[r2SCAN+rVV10] polar orthorhombic (Pca21) ZrO2 with Tm on 12.5% of the cation sites and compensating vacancies on 3.12% of the O sites, stress-free, one quasi-random Zr28Tm4O62 cell (remark: not checked against measurements): VRH bulk modulus = 209 GPa, G_VRH = 87 GPa
[r2SCAN+rVV10] MoO2Cl2 adsorbed on Si0.5Ge0.5(100) with OH on the Si and H on the Ge of each dimer, on alternate sides of the row, coverage 0.82 per nm², intact (remark: not checked against measurements; one random arrangement of the alloy; at best metastable, as a reacted form is lower in r2SCAN+rVV10): binding energy to the surface (negative if bound) = -0.93 eV
[r2SCAN-D4//ωB97X-D3(BJ)] gaseous BMe2I, name: iododimethylborane (remark: this method's mean absolute error is over its lab check's limit): IP_vert = 9.17 eV
[scalar-relativistic ωB97M-V] isolated neutral Fe–Ge diatomic system, lowest electronic state found, head-on collision, by centre-of-mass energy (remark: not checked against measurements): internuclear separation at closest approach for E = 1000 eV = 0.541 Å, internuclear separation at closest approach for E = 3000 eV = 0.3837 Å
[r2SCAN+rVV10] fluorinated α-Al2O3(0001) with 10.2 F/nm², reaction Al* + 3 F* + CO(g) → Al vacancy + AlF3(CO)(g) at a top Al atom (originally bonded to 3 F and 3 O), in a rebuilt form of the surface, 1.37 nm² cell (remark: not checked against measurements; the starting site has a lower form; the surface has many rebuilt forms, and lower ones may exist): overall energy of reaction per atom etched = 3.98 eV
[scalar-relativistic PBE0] isolated neutral H–Nb diatomic system, lowest electronic state found, relative to the separate atoms (remark: not checked against measurements): interatomic potential at 0.25 Å = 542.4 eV, interatomic potential at 0.3 Å = 375.7 eV, interatomic potential at 0.35 Å = 271.7 eV, interatomic potential at 0.4 Å = 200.4 eV, interatomic potential at 0.45 Å = 149.0 eV, interatomic potential at 0.5 Å = 111.5 eV
[DD-r2SCAN] w-AlN, Au-on-Al substitution (AuAl), in its lowest form at each charge (remark: not checked against measurements): Ω_rel at q = 0 = 9.1 Å³, rate of change of formation energy with (001) in-plane biaxial tensile strain at charge 0 = -204 meV/%, dE_f/dε for uniaxial stress ∥ [100] (ε > 0 in tension, q = 0, min. over orientations) = -123 meV/%, strain derivative of the defect formation energy for uniaxial stress along [100] (tensile strain positive), charge state 0, maximum over defect orientations = -47 meV/%
[r2SCAN on r2SCAN+rVV10 geometries] pristine ruthenium (0001) substrate, surface Ru atom (bonded to 9 Ru, and to N of the adsorbate; level with the adsorbate-free surface's top heavy atom) beside the adsorbed product of the step aniline → NHPh* + H* (aniline dissociates at a bond to H), coverage 0.99 per nm² (remark: the product may have lower forms): Ru Bader charge (ground state) = 0.18 e, Q_Bader of Ru (final state, incl. core-hole charge) = -0.13 e